According to DFT (r2SCAN), a 3C-SiC crystal (F-43m) with 1.5×10²¹ selenium atoms per cubic centimeter incorporated on 3.12% of its silicon sites (periodic array of neutral dopants, at the undoped r2SCAN lattice, site symmetry -43m, no spin-orbit coupling) (remark: not checked against measurements; another form is close in energy, and other methods may prefer it; the mass is rough, as the band is strongly mixed) has a ratio of doped to pristine band group velocity at the Fermi level, with supercell folding corrected for of 0.75. According to HSE06 on r²SCAN+rVV10 geometries, monoclinic (P21/c) Hf0.5Zr0.5O2 with Ba on 6.25% of the cation sites and Ta on 12.5% of the cation sites (stress-free, one quasi-random Hf13Zr13Ta4Ba2O64 cell) (remark: not checked against measurements; the monoclinic phase is strongly distorted) has an energy relative to the polar o-phase (Pca2_1) of -83.6 meV per formula unit. According to r²SCAN-D4/SMD//B3LYP-D4 with no outer waters, the aqueous conversion of [Ti(C2O4)2(OH)(H2O)]⁻ (distorted octahedral, singlet, ligand bound by 4 carboxyl O) to [Ti(C2O4)2(OH)(H2O)2]⁻ (pentagonal bipyramidal, singlet, ligand bound by 4 carboxyl O) (balanced by liquid water; ligand, in any protonation state: oxalate) (remark: not checked against measurements) has a standard Gibbs energy difference (products − reactants) at 25 °C of 19.6 kJ/mol. According to DD-RSH-CAM, substitutional Rh on the Ti site in macedonite (lead titanium oxide) (remark: a lower state may be missing) has a zero-phonon line for hole capture in charge state -2 of 2.23 eV, a reorganisation energy λ for hole capture by a centre of charge -2 of 1.65 eV, a mean phonon energy Eph for capture of a hole by the -2 charge state of 48 meV, a lower limit of the Huang-Rhys parameter for hole capture at q = -2 of 34.1 and a ΔEb (classical, nonradiative hole capture, q = -2) of 0.05 eV. At the LAK on r²SCAN geometries level, I-substituted β-Ga2O3 (C2/m, I on O sites, I/(I+O) = 5.56 at.%, 3.2×10²¹ cm⁻³) (periodic array of neutral dopants, site beside 3 Ga (1 of them tetrahedral), at the undoped r2SCAN lattice, no spin-orbit coupling) (remark: not checked against measurements) shows a spectral weight of the band crossing EF after unfolding of 64 %, a projection of the band onto I atoms at the Fermi surface of 2.2 % and a host band weight on the substitution site before doping (at the Fermi surface) of 3.2 %. At the r²SCAN ΔSCF level, an In atom (neighbours O at 2.07, 2.17, 2.40, 2.42 and 2.55 Å; H at 1.73 Å; nearest metal Zn at 3.21 Å; 1.73 Å from the defect) at an O vacancy holding two H (charge 0; as two H on metals; the missing O was bonded to 2 In and 2 Zn; nearest metals Zn at 1.8 Å, In at 2.2 Å, In at 2.4 Å, Zn at 2.6 Å and Ga at 3.3 Å) in amorphous In-Ga-Zn-O (In:Ga:Zn = 1:1:2) (remark: not checked against measurements; a learned potential made the glass) shows an In 3d core-level binding energy shift relative to the In average in the defect-free film of 0.12 eV. At the PBEsol on HSE06 geometries level, Te on As's site next to a vacancy of Ga in zinc-blende GaAs (space group F-43m) (charge 0, spin 1, about C3v symmetry, nucleus: Ga with 4 As at 2.45 to 2.48 Å, 2.46 Å from the atom with the most spin, mean of 6 alike) (remark: the ground state is unsure; probably depends on the cell's size) shows a N↑ − N↓ in the atom's Voronoi cell of 0.023 electrons. According to harmonic transition-state theory on RPBE//rev-vdW-DF2, the reaction MoO2(acac)2* + H* → MoO2(acac)* + Hacac* on Mo(321) (Hacac: acetylacetone (enol), acac: acetylacetonate) (remark: a lower path, on which other bonds change too, may exist; the barrier may be far too high, as the path may not begin at the reactant's lowest pose; only an estimate, as no saddle converged) has a 200 °C forward rate constant per site at unit coverages, log10(k/s⁻¹) of -3.6, a 300 °C forward rate constant per site at unit coverages, log10(k/s⁻¹) of -0.6, a 400 °C forward rate constant per site at unit coverages, log10(k/s⁻¹) of 1.5 and a log10 of the reverse rate coefficient in s⁻¹ per surface site at 300 °C, for unit coverages of the reacting species of -3.0.